{"compound": "thermal ALD, film: NiAl, starting surface: NiAl(100), Al-terminated, pulse sequence: Ni(CO)₄, AlI₃, H₂", "system": "doses: 10 Pa for 2 s then 100 Pa for 10 s then 100 Pa for 10 s, with 5 s purges", "method": "a mean-field microkinetic model on RPBE//rev-vdW-DF2 (worse than guessing on published processes)", "remark": "this model missed its lab check; growth from the precursor alone may be false; the model has no sink for the precursor's carbon, so any that stays limits growth; saturation is unsure, as dense layers rebuild the surface; unlimited, CVD-like growth from an endless supply of gas, off the film's composition, with solid C favoured; the precursor alone deposits more if its residues can form a compound", "net Al deposition per ALD cycle at 300 °C [atoms/nm²]": 0.0070, "net Ni deposition per ALD cycle at 300 °C [atoms/nm²]": 0.76}
{"compound": "amorphous In-Ga oxide (In:Ga = 1:5)", "system": "O atom (neighbours Ga at 1.75 Å (which has 4 O), Ga at 1.76 Å (4 O); 1.56 Å from the defect) at an O vacancy (charge +2; the missing O was bonded to 2 Ga; nearest metals Ga at 2.7 Å, Ga at 2.7 Å, Ga at 2.9 Å, Ga at 2.9 Å and Ga at 3.4 Å), 1 eV broadening, energy scale calibrated to ZnO's measured peak", "method": "LAK with a full core hole on r2SCAN geometries", "remark": "not checked against measurements; a learned potential made the glass; includes a lasting rearrangement of the glass", "oxygen K-edge photoabsorption cross section at peak 1 of 4 [Mb]": 0.80, "O K-edge XAS peak cross-section (peak 2 of 4) [Mb]": 0.85, "O K-edge XAS peak height (absolute cross section, 3rd of 4 peaks) [Mb]": 0.50, "maximum cross-section of the 4th of 4 peaks in the O K-edge absorption spectrum [Mb]": 0.41}
{"compound": "the gas-phase reaction CoCp2 + SiCl(OSiH3)3 → CoCpCl + Si(OSiH3)3(cyclo[CHCHCHCHCH])", "system": "second reactant: a molecular model of a chloride; surface modeled: silica", "method": "ωB97M-V//ωB97X-D3(BJ)", "remark": "not checked against measurements", "quartet-path enthalpy barrier at 298 K measured from the separated reactants [kJ mol⁻¹]": 119.8}
{"compound": "(001) face of fluorinated anatase TiO₂ with terminal F at 4.7 nm⁻² and a HF coverage of 3.1 nm⁻²", "system": "1.28 nm² supercell", "method": "r2SCAN+rVV10", "remark": "a rebuilt layer, which a real surface needn't reach; from a provisional projection", "initial-state average ICOHP of the back bonds to Ti left unbroken, for surface O that gains 2 added H neighbours [eV]": -5.91, "average O-Ti back-bond ICOHP after surface modification (unbroken bonds, surface O with 2 added H) [eV]": -2.53}
{"compound": "third transition state in the aqueous cleavage of the Si-N bond of Si(NHSiH3)2(NH2)-NHSiH3 (a cluster model of silicon nitride) by two HF", "system": "3 further explicit waters, etchant at 1 mol/L, its parts already together, associative path; at this point: Si-N breaks", "method": "ωB97M-V/SMD//B3LYP-D4", "Si–N(leaving group) Wiberg bond index": 0.19, "central Si atomic charge (IAO) [e]": 1.83, "IAO charge on the leaving N [e]": -0.98}
{"compound": "a free-standing (111) film of 5 cation layers cut from cubic (Fm-3m) HfO2", "system": "with 1 HF taken up on each face per 44 Å² cell", "method": "r2SCAN+rVV10", "remark": "not checked against measurements; the film left that phase as it relaxed, and what it became depends on the search", "interlayer separation Δz between cation planes 1 and 2 (plane 1 at the surface, two-face average) [Å]": 2.950, "interlayer separation Δz between cation planes 2 and 3 (plane 1 at the surface, two-face average) [Å]": 2.960}
{"compound": "the reaction SiH3SiH2* → SiH3* + SiH2* on Ru/Si-terminated CsCl-type RuSi(110) precovered with 8.2 Si per nm²", "system": "0.97 nm² cell", "method": "rev-vdW-DF2", "remark": "this method missed its lab check on clean surfaces' barriers; the surface itself rearranges; an adsorbed state may be short-lived", "activation energy from the adsorbed reactant [eV]": 0.14}
{"compound": "amorphous In-Ga-Zn oxide (In:Ga:Zn = 1:1:2)", "system": "O atom (bonded to 1 In, 2 Ga and 1 Zn; 3.21 Å from the defect) at an O vacancy (charge 0; the missing O was bonded to 1 In and 2 Zn; nearest metals Zn at 1.6 Å, Zn at 1.6 Å, In at 2.1 Å, Zn at 2.8 Å and In at 3.0 Å)", "method": "DFT-r2SCAN", "remark": "such values missed their lab check; a learned potential made the glass", "¹⁷O C_Q [MHz]": 1.99, "asymmetry parameter η of the electric field gradient tensor": 0.43}